DFT results

Q: What does PBEsol ΔSCF on r2SCAN+rVV10 geometries give for an F atom (bonded to C; F-C 1.43 Å; one of 2 alike) of intact adsorbed hexafluorobutadiene on bare (001) surface of monoclinic HfO2 (surface coverage 0.95 nm⁻²) (remark: not checked against measurements; the surface is metastable, as it has a lower form; at best metastable, as a reacted form is lower; a bond of the surface opens)?
A: The core-level F 1s binding-energy shift (relative to F bonded to C in gaseous C4F6, a mean over 2 such atoms) is -2.85 eV.

Q: What does r2SCAN ΔSCF on r2SCAN+rVV10 geometries give for an F atom (in C4F6; bonded to C; F-C 1.31 Å; one of 3 alike) of reacted hexafluorobutadiene (turned into C5H3F6 (with CH3 from the slab, on Si)) on α-cristobalite SiO2 (101) with a trimethylsiloxy grafting density of 2.4 nm⁻² and a surface OH density of 2.4 nm⁻² (surface coverage 0.61 nm⁻²) (remark: not checked against measurements; one of several forms of this termination; other products may be lower)?
A: The core-level F 1s binding-energy shift (relative to F bonded to C in gaseous C4F6, a mean over 6 such atoms) is -1.32 eV, the initial-state part of the F 1s shift (relative to F bonded to C in gaseous C4F6, a mean over 6 such atoms) is -0.53 eV and the final-state (screening) part of the F 1s shift (relative to F bonded to C in gaseous C4F6, a mean over 6 such atoms) is -0.79 eV.

Q: What does r2SCAN ΔSCF on r2SCAN+rVV10 geometries give for an F atom (in F5W; bonded to W) of the adsorbed product of the step O-H* + WF6 → O-WF5* + HF on 4H-SiC(0001), with one OH on each top Si atom (coverage 1.02 per nm²) (remark: not checked against measurements; an idealized termination; the product may have lower forms; less sure, as electrons probably drifted into a level that the hole pulls down)?
A: The core-level F 1s binding-energy shift (relative to F bonded to W in gaseous WF6) is -3.40 eV and the final-state (screening) part of the F 1s shift (relative to F bonded to W in gaseous WF6) is -1.60 eV.

Task: estimate the PBEsol ΔSCF on r2SCAN+rVV10 geometries result for an F atom (bonded to Si of the surface; one of 2 alike) of reacted XeF2 (split into Xe (on Si) and 2 × F (on Si)) on pristine β-Si3N4(0001) (surface coverage 0.67 nm⁻²) (remark: not checked against measurements; the surface is metastable, as it has a lower form; other products may be lower).
Answer: core-level F 1s binding-energy shift (relative to F bonded to Xe in gaseous XeF2) -0.50 eV

Q: What does r2SCAN ΔSCF give for a fluorine divacancy (Vac(F)–Vac(F)) in α-CaF2 (charge 0, atom: F with 4 Ca at 2.33 to 2.41 Å, 2.6 Å from the defect) (remark: such values missed their lab check, which had only other elements; less sure, as charge may have moved towards the hole)?
A: The core-level F 1s binding-energy shift (relative to the perfect crystal) is -0.25 eV and the final-state (screening) part of the F 1s shift (relative to the perfect crystal) is -0.36 eV.

Q: What does r2SCAN ΔSCF on r2SCAN+rVV10 geometries give for an F atom (bonded to C; one of 3 alike) of intact adsorbed CF3COOH on hydroxylated monoclinic ZrO2(-111), with 4.5 bridging OH per nm² (coverage 0.75 per nm²) (remark: not checked against measurements; at best metastable, as a reacted form is lower; a bond of the surface opens)?
A: The core-level F 1s binding-energy shift (relative to F bonded to C in gaseous CF3COOH) is -1.92 eV, the initial-state part of the F 1s shift (relative to F bonded to C in gaseous CF3COOH) is -0.58 eV and the final-state (screening) part of the F 1s shift (relative to F bonded to C in gaseous CF3COOH) is -1.34 eV.

Q: What does PBEsol ΔSCF on r2SCAN+rVV10 geometries give for an F atom (in F5W; bonded to W; accepting 2 H bonds from N; one of 4 alike) of reacted WF6 (split into F5H2NW (with NH2 from the slab, on N) and F (on Al)) on (10-10)-oriented AlN whose outermost Al atoms each carry one NH2 and whose outermost N atoms each carry one H (surface coverage 1.08 nm⁻²) (remark: not checked against measurements; other products may be lower)?
A: The core-level F 1s binding-energy shift (relative to F bonded to W in gaseous WF6) is -4.17 eV.

Q: What does HSE06 ΔSCF on r2SCAN+rVV10 geometries give for an F atom (in F6W; bonded to W, and to Zn of the surface; one of 3 alike) of reacted WF6 (split into F5W (on O and Zn) and F (on Zn)) on fluorinated wurtzite ZnO(10-10), with 11.9 F per nm² (coverage 0.75 per nm²) (remark: not checked against measurements; the surface is metastable, as it has a lower form; other products may be lower)?
A: The core-level F 1s binding-energy shift (relative to F bonded to W in gaseous WF6) is -1.23 eV.